Calculated properties

formula & symmetry & system & method & remark & ionization potential [eV] & measured \\
\hline
LiH (lithium hydride) & F-43m & (1 1 0) surface plane & r2SCAN & - & 5.61 & - \\
MgLa$_2$SiO$_6$(10-14) & R-3 & - & r2SCAN & - & 6.21 & - \\
Pr5As2O10Cl & C2/m & (001) surface & r2SCAN+rVV10 & 4f levels left out & 5.70 & - \\
rocksalt nickel monoxide(1 0 0) & - & - & r2SCAN & - & 4.78 & NiO (Fm-3m): ionisation energy = 5.4 eV \\
Ag2TaSbO6 & C2/m & (001) surface & r2SCAN & - & 5.81 & - \\
AlPO4 & I-4 & (110) surface & r2SCAN & - & 8.53 & - \\
ScBeON(1 0 0) & Pca2$_1$ & - & r2SCAN & - & 4.93 & - \\
C$_{21}$N(0 0 1) & P-1 & - & r2SCAN+rVV10 & - & 3.70 & - \\
Na2CoAlO4 & Imma & (110) surface, no spin & r2SCAN & - & 4.22 & - \\
Ba$_2$MgN$_6$H$_{12}$(0001) & R-3 & - & r2SCAN & - & 4.53 & - \\
α-aluminum trifluoride(01-12) & - & - & r2SCAN & - & 10.03 & - \\
Ag3F8 & P21/c & (010) surface & r2SCAN & - & 9.21 & - \\
HfPaBiO$_6$(1 0 0) & C2/m & - & r2SCAN & - & 6.55 & - \\
Ta$_3$ScN$_6$(1 1 1) & Ia-3 & - & r2SCAN & - & 5.86 & - \\
tetragonal silicon disulfide(1 1 0) & - & - & r2SCAN & - & 7.03 & - \\
BaB$_2$C$_2$(1 0 1) & I4/mcm & - & r2SCAN & - & 3.09 & - \\